Relaxed structures from a DFT study of interstitial K near the interface of SiO2 on Si3N4

They can include metastable forms and reference structures, such as a clean host or a free molecule. Learned potentials proposed many of the starting structures, and made any amorphous part.

A periodic cell (H22KN162O150Si194, charge +1), relaxed in HSE06:
529
Lattice="11.3 11.3 0 -11.3 11.3 0 0.0291 0.0511 25.4063" pbc="T T T"
Si 1.059 19.265 0.01
O -5.002 10.147 0.146
O 6.307 10.157 0.14
Si -4.431 8.63 0.247
Si 6.859 8.636 0.241
Si -8.073 9.738 0.322
Si 3.212 9.736 0.31
O -0.805 10.593 0.327
O 10.494 10.6 0.325
O -2.276 17.189 0.321
O -2.3 5.913 0.367
N 1.794 6.477 0.356
N -0.582 7.872 0.438
N 1.786 17.784 0.353
N -0.589 19.161 0.395
Si -1.675 2.265 0.698
Si -1.662 13.553 0.711
O 5 5.929 0.793
N -7.113 8.368 0.82
N 4.194 8.377 0.815
O 4.99 17.214 0.788
O -0.223 2.954 0.95
N 1.676 9.271 0.881
N 1.678 20.589 0.888
O -0.214 14.256 0.95
Si 1.145 2.03 1.063
N -7.518 11.152 1.098
N 3.776 11.151 1.089
Si 1.156 13.332 1.078
Si -5.191 16.094 1.101
Si 6.132 16.099 1.087
N -3.005 3.106 1.302
Si 3.469 3.833 1.334
Si -5.786 10.915 1.295
Si 5.507 10.92 1.285
N -2.994 14.405 1.296
Si 3.481 15.136 1.338
Si -1.293 6.623 1.416
Si -1.297 17.911 1.406
N -5.031 12.344 1.628
N 6.266 12.346 1.623
O -8.749 13.841 1.676
O 2.559 13.848 1.693
N -6.221 14.816 1.738
N 5.09 14.818 1.727
N -4.676 7.964 1.828
N 6.63 7.973 1.823
N -2.036 12.177 1.831
N 9.256 12.178 1.824
Si -0.679 11.13 1.887
Si 10.615 11.145 1.895
N -0.1 5.514 2.009
Si 1.52 6.139 1.977
N -0.1 16.814 1.999
Si 1.521 17.441 1.98
Si -3.525 12.906 2.082
Si 7.771 12.908 2.083
N 0.676 0.887 2.216
N 0.676 12.186 2.219
N 2.709 4.965 2.342
N 2.71 16.271 2.338
N -4.191 5.289 2.433
Si -6.266 8.42 2.383
Si 5.034 8.426 2.377
N -4.183 16.589 2.419
Si 1.305 9.197 2.579
Si 1.305 20.507 2.591
Si -5.783 13.46 2.734
Si 5.516 13.461 2.73
Si -3.267 3.902 2.815
N -6.094 10.059 2.807
N 5.206 10.064 2.799
Si -3.263 15.201 2.809
N -0.322 21.075 2.843
N -2.152 7.116 2.9
N -0.317 9.775 2.854
Si -7.54 11.026 2.896
Si 3.755 11.026 2.887
N -2.154 18.412 2.881
Si -3.906 6.928 2.958
H -1.028 9.059 2.95
Si -3.91 18.23 2.951
H -1.034 20.365 2.964
N 1.474 7.548 3.083
N 1.468 18.853 3.078
N -4.224 13.857 3.414
N 7.072 13.853 3.418
Si -0.324 4.622 3.463
H 3.61 6.91 3.469
N -8.915 10.191 3.519
N 2.384 10.188 3.512
Si -0.322 15.92 3.46
H 3.627 18.181 3.47
N -6.992 12.569 3.64
N 4.305 12.57 3.635
N 0.872 3.426 3.743
N -1.811 3.849 3.746
N -6.9 7.489 3.69
N 4.407 7.488 3.682
N 0.872 14.725 3.737
N -1.81 15.151 3.742
Si 0.707 1.696 3.833
Si 0.705 12.993 3.836
Si 2.375 4.241 3.855
Si 2.376 15.539 3.851
H -1.566 1.894 4.115
H -1.572 13.186 4.115
N -0.84 1.275 4.439
N -0.84 12.58 4.448
Si -1.648 6.721 4.535
Si -1.649 18.021 4.526
N -0.143 6 4.645
N -4.481 7.385 4.578
N 6.82 7.385 4.571
N -0.142 17.301 4.634
N 2.412 5.668 4.733
Si 1.341 6.92 4.73
N 2.41 16.967 4.729
Si 1.342 18.22 4.729
N -9.341 12.443 4.903
N 1.958 12.441 4.902
N 3.427 3.525 4.995
N 3.426 14.824 4.992
N -2.871 5.559 5.105
Si -9.409 10.721 5.108
Si 1.891 10.716 5.102
Si -7.778 13.163 5.112
Si 3.522 13.161 5.108
N -2.87 16.861 5.095
Si -6.061 7.205 5.161
Si 5.238 7.205 5.157
H -3.885 13.766 5.206
H 7.417 13.762 5.206
Si -2.275 4.028 5.465
Si -2.276 15.33 5.462
N 0.323 10.409 5.671
N 0.321 21.712 5.669
N -2.04 7.778 5.846
Si -1.021 11.603 5.779
Si 10.278 11.609 5.778
N -2.039 19.083 5.832
Si -3.52 6.851 5.92
Si -3.519 18.154 5.913
Si 3.308 4.989 5.962
N 4.869 5.662 6.013
N -3.239 14.017 5.961
N 8.064 14.012 5.962
Si 3.305 16.289 5.96
N 4.865 16.963 6.015
N 1.857 7.695 6.215
N -8.232 10.14 6.241
N 3.07 10.139 6.237
N 1.855 18.995 6.212
N -2.384 10.677 6.27
N 8.917 10.681 6.269
H -0.469 5.023 6.38
H -5.751 10.666 6.421
H 5.551 10.666 6.42
H -0.474 16.331 6.384
N 5.061 8.272 6.55
N -6.242 8.273 6.552
N -1.139 4.319 6.664
N -7.125 12.831 6.684
N 4.176 12.83 6.68
N -1.144 15.626 6.664
Si -7.948 8.521 6.799
Si 3.353 8.521 6.798
Si -2.01 9.082 6.894
Si -2.01 20.385 6.888
Si -7.022 11.128 6.972
Si 4.279 11.128 6.969
N -0.572 0.85 7.313
N -0.572 12.146 7.315
N 2.285 5.167 7.372
N -4.303 6.553 7.392
Si 0.35 10.634 7.379
N 2.279 16.466 7.368
Si -5.507 16.569 7.427
Si 5.79 16.568 7.429
N -4.298 17.854 7.386
Si 0.348 21.937 7.378
Si -3.833 13.787 7.552
Si 7.467 13.788 7.552
N -5.238 14.841 7.647
N 6.061 14.841 7.647
Si 1.833 6.789 7.744
N -3.612 9.158 7.732
N 7.691 9.159 7.729
Si -3.326 10.893 7.743
Si 7.976 10.894 7.743
Si 1.83 18.088 7.742
Si -4.977 8.132 7.848
Si 6.325 8.133 7.846
N -0.545 9.279 7.948
N -4.508 12.168 7.912
N 6.792 12.168 7.913
N -0.546 20.58 7.944
N -9.674 11.506 8.137
N 1.629 11.505 8.136
Si -6.623 13.845 8.087
Si 4.676 13.844 8.084
Si -1.049 3.796 8.25
Si -1.051 15.094 8.248
N 0.585 3.158 8.266
N 3.169 7.688 8.325
N 0.582 14.456 8.263
N 3.164 18.987 8.324
Si 0.53 1.494 8.407
Si 0.53 12.791 8.406
N -2.373 2.714 8.505
N -2.372 14.01 8.503
Si 1.958 4.061 8.629
Si 1.955 15.36 8.626
N -7.09 10.842 8.697
N 4.212 10.841 8.694
N 4.909 5.542 8.844
N 4.902 16.839 8.845
N 0.586 6.946 8.939
N -8.034 14.385 8.879
N 3.263 14.383 8.874
N 0.581 18.247 8.936
N -2.426 11.157 9.18
N 8.875 11.16 9.18
Si -5.64 11.668 9.232
Si 5.66 11.668 9.231
Si 0.239 8.6 9.297
Si 0.236 19.901 9.294
Si 4.303 7.013 9.438
Si -8.712 10.969 9.428
Si 2.59 10.967 9.426
Si 4.298 18.312 9.437
N -5.683 8.143 9.458
N 5.622 8.144 9.458
N -1.077 4.857 9.595
Si -1.891 12.751 9.575
Si 9.407 12.756 9.577
N -1.081 16.156 9.593
H -6.02 16.282 9.602
H 5.273 16.28 9.603
N -6.207 13.156 9.705
N 5.091 13.156 9.702
N 1.69 9.545 9.858
N 1.687 20.846 9.857
N -0.213 1.264 9.964
N -0.211 12.561 9.963
H -1.92 4.824 10.148
N 1.713 4.83 10.161
Si 0.25 5.738 10.203
H -1.92 16.115 10.151
N 1.709 16.13 10.158
Si 0.246 17.038 10.2
N -4.834 10.644 10.29
N 6.467 10.647 10.291
Si -7.737 13.594 10.413
Si 3.561 13.593 10.408
Si -3.249 11.174 10.669
Si 8.052 11.178 10.671
N -8.895 12.293 10.661
N 2.406 12.29 10.66
Si -5.429 9.135 10.837
Si 5.874 9.136 10.838
N -0.392 8.676 10.889
N -0.396 19.978 10.886
N 3.871 6.489 11.029
H -2.497 7.034 11.038
N -2.859 12.87 10.971
N 8.441 12.874 10.973
N 3.863 17.79 11.028
H -2.502 18.336 11.042
Si 2.933 5.02 11.346
Si 2.927 16.319 11.344
Si 0.651 0.857 11.364
Si 0.652 12.15 11.362
Si 1.178 9.205 11.458
Si 1.172 20.509 11.456
N -7.627 14.774 11.707
N 3.668 14.773 11.702
N -0.126 6.25 11.839
Si -1.323 7.533 11.766
N -0.13 17.551 11.836
Si -1.326 18.835 11.765
O -4.248 8.74 11.913
O 7.057 8.743 11.914
N -6.824 9.166 11.905
N 4.481 9.166 11.909
N -2.592 10.752 12.222
N 8.711 10.756 12.223
Si -7.535 7.634 12.31
Si 3.772 7.632 12.313
N -10.351 10.674 12.265
N 0.955 10.67 12.268
N 2.045 8.012 12.394
N 2.039 19.315 12.394
Si -2.216 12.463 12.48
Si 9.086 12.469 12.482
N -0.51 1.592 12.588
N -0.511 12.88 12.585
O 2.242 5.417 12.774
O 2.235 16.716 12.772
Si 1.161 6.614 12.929
O -5.689 16.036 12.94
O 5.603 16.038 12.927
Si 1.156 17.915 12.926
Si -3.857 9.932 12.991
Si 7.446 9.938 12.991
N -5.206 11.057 13.024
N 6.096 11.059 13.026
Si 4.53 14.83 13.241
N -1.687 8.16 13.317
Si -6.681 10.236 13.303
Si 4.622 10.236 13.307
Si -6.769 14.833 13.25
N -1.68 19.465 13.318
H -1.119 8.975 13.519
O -8.029 11.116 13.505
O 3.273 11.115 13.511
H -1.119 20.287 13.509
O -5.89 13.537 13.585
O 5.414 13.539 13.581
N -6.645 7.051 13.747
O -3.257 12.936 13.659
O 8.046 12.937 13.663
N 4.666 7.052 13.751
Si -9.59 10.746 13.782
Si 1.713 10.739 13.787
Si -5.292 5.961 13.906
O -3.846 6.75 13.887
Si -4.787 12.442 13.944
Si 6.515 12.444 13.945
Si -5.281 17.262 13.913
O -3.835 18.054 13.893
Si 0.12 1.883 14.126
Si 0.117 13.166 14.122
O 1.178 3.091 14.2
O 1.178 14.374 14.188
O 0.847 6.881 14.509
Si -2.888 7.937 14.513
O 0.842 18.184 14.508
Si -2.881 19.247 14.514
O 3.599 3.733 14.608
N -3.726 9.439 14.641
N 7.579 9.446 14.64
O -10.356 11.875 14.609
O 0.94 11.862 14.616
O 3.597 15.024 14.6
O 1.525 9.423 14.673
O 1.515 20.732 14.671
N -6.446 9.545 14.888
N 4.86 9.546 14.893
O -1.044 2.143 15.194
Si -6.779 7.919 15.235
Si 4.527 7.919 15.239
O -1.051 13.43 15.185
O -5.106 5.161 15.315
O -5.084 16.467 15.325
Si 2.245 3.296 15.415
Si 2.244 14.583 15.401
Si 1.536 19.327 15.444
Si 1.542 8.019 15.451
O -4.9 11.829 15.458
O 6.4 11.833 15.46
Si -5.009 10.191 15.616
Si 6.297 10.194 15.617
O 3.06 7.63 15.826
O 3.052 18.937 15.826
O -2.191 7.753 15.957
O -2.185 19.076 15.963
O -8.873 13.182 16.245
O -5.67 7.397 16.326
O 5.64 7.402 16.33
O 2.421 13.182 16.25
O 1.527 15.67 16.426
O 1.534 4.369 16.455
Si -4.971 5.968 16.703
Si -4.958 17.276 16.712
Si -1.046 1.976 16.791
O -0.803 5.785 16.828
Si -1.062 13.281 16.782
O -0.785 17.124 16.846
O 0.832 8.238 16.877
O 0.826 19.55 16.873
Si -2.005 6.781 17.229
O -5.142 9.967 17.229
O 6.18 9.966 17.233
O -2.546 12.837 17.165
O 8.768 12.83 17.172
Si -1.998 18.11 17.237
O 0.1 0.953 17.265
O -3.482 6.094 17.331
O 0.092 12.283 17.285
O -3.469 17.417 17.348
Si 0.212 4.662 17.392
Si -9.595 12.2 17.366
Si 1.697 12.2 17.374
Si 0.209 15.961 17.357
O -0.708 3.354 17.522
O -9.31 10.576 17.485
O 1.963 10.579 17.485
O -0.745 14.682 17.483
O -5.811 16.427 17.747
O 5.469 16.423 17.738
Si 1.218 9.252 18.094
Si 1.233 20.558 18.082
O -6.604 14.094 18.39
O 4.691 14.091 18.401
Si -3.322 13.08 18.547
Si 7.981 13.088 18.544
Si -5.459 10.764 18.607
Si 5.853 10.764 18.607
O -4.012 14.544 18.601
O 7.284 14.548 18.578
O -1.642 7.5 18.651
O -0.209 9.688 18.731
O -4.453 11.99 18.717
O 6.85 11.997 18.72
O -9.025 12.868 18.73
O 2.282 12.863 18.737
Si -5.485 15.21 18.738
Si 5.813 15.211 18.729
O -1.631 18.835 18.667
O -0.184 21.02 18.734
O -6.909 11.463 18.763
O 4.397 11.45 18.751
O 0.587 5.086 18.892
O 0.616 16.343 18.866
Si -7.463 12.941 19.135
Si 3.845 12.924 19.136
O 2.097 8.408 19.193
O 2.081 19.683 19.191
Si -1.322 8.83 19.538
Si -1.311 20.183 19.525
O -2.245 12.796 19.713
O 9.045 12.809 19.721
O -2.738 9.563 19.772
O 8.58 9.605 19.79
O -5.267 9.821 19.918
O 6.051 9.833 19.93
O 3.833 6.564 20.2
O -5.547 15.931 20.178
O 5.757 15.931 20.17
O 3.823 17.846 20.219
Si 0.777 16.2 20.446
Si 0.734 4.97 20.49
Si 2.501 7.472 20.471
Si 2.499 18.755 20.464
O 1.832 3.807 20.725
O -7.383 13.403 20.68
O 3.943 13.365 20.691
O 1.875 15.065 20.709
Si -3.935 9.822 20.844
O 1.313 6.438 20.912
Si 7.374 9.851 20.862
O 1.295 17.699 20.904
O -0.7 8.729 21.047
Si 4.828 5.61 21.069
Si 4.85 16.904 21.079
O -0.682 20.09 21.055
Si -2.335 12.252 21.23
O -0.65 4.552 21.285
Si 8.951 12.319 21.254
O -0.616 15.812 21.279
Si 3.125 3.239 21.508
O -3.641 11.304 21.486
O 7.671 11.325 21.516
Si 3.169 14.511 21.514
O -1.061 11.341 21.602
O 10.239 11.409 21.631
O 2.877 8.445 21.723
O 2.831 19.734 21.722
O -2.356 2.43 22.043
O 3.989 4.539 21.951
O -5.521 6.535 21.985
O 5.775 6.54 21.972
O -4.041 8.699 22.004
O 7.292 8.694 22.006
O -2.337 13.666 22.041
O 4.008 15.824 21.954
Si -0.463 9.935 22.133
Si -0.448 21.324 22.14
O 1.113 10.248 22.362
O -10.17 10.289 22.381
Si -1.257 14.793 22.444
Si -1.261 3.568 22.46
O -8.648 13.763 22.819
O 2.673 13.773 22.835
K -0.684 18.057 22.758
Si -4.495 7.399 22.878
Si 6.772 7.408 22.875
O -0.023 2.689 22.991
Si -9.101 9.226 22.971
Si 2.184 9.197 22.965
O 0.001 13.983 23.007
O -3.22 6.481 23.279
O -3.249 17.764 23.283
O -1.169 9.455 23.499
O -1.142 20.742 23.488
O -1.971 15.663 23.626
Si 1.396 2.943 23.681
O -1.966 4.341 23.698
Si 1.421 14.253 23.697
O 1.441 15.949 23.746
O 1.445 4.619 23.759
O 1.273 8.143 23.799
O 1.279 19.467 23.809
O 3.669 6.544 24.016
O 3.671 17.85 24.019
O -8.074 9.83 24.07
O 3.213 9.826 24.063
Si -2.97 5.367 24.442
N -5.191 7.79 24.396
N 6.098 7.792 24.393
Si -3.015 16.621 24.445
Si 2.531 5.505 24.592
Si 2.547 16.811 24.602
H -1.756 13.145 24.735
H 9.532 13.137 24.73
O 1.484 1.888 24.908
O 1.506 13.205 24.922
O -4.379 4.766 25.023
O -4.405 16.028 25.024
Si -6.59 7.169 25.145
Si 4.691 7.17 25.143
Si -1.341 9.27 25.09
Si -1.349 20.591 25.098
O 3.351 4.241 25.193
O 3.328 15.526 25.191
O 8.433 8.883 25.311
Si 1.072 7.993 25.391
O -2.861 8.893 25.354
